optB86b-vdW run on 5-layer stack of WS2 in AbA CaC AcA BaB AbA stacking, stacking notation starts at the bottom, capitals mark anions (remark: not checked against measurements) finished: spacing between the facing atomic planes of layers 1 and 2 (from the bottom) = 3.068 Å, spacing between the facing atomic planes of layers 2 and 3 (from the bottom) = 3.075 Å, spacing between the facing atomic planes of layers 3 and 4 (from the bottom) = 3.067 Å, spacing between the facing atomic planes of layers 4 and 5 (from the bottom) = 3.077 Å
r2SCAN+rVV10 run on 4-layer stack of BN in Ab Ca Ac Ca stacking, stacking notation starts at the bottom, capitals mark anions finished: spacing between the facing atomic planes of layers 1 and 2 (from the bottom) = 3.275 Å, spacing between the facing atomic planes of layers 2 and 3 (from the bottom) = 3.272 Å, spacing between the facing atomic planes of layers 3 and 4 (from the bottom) = 3.286 Å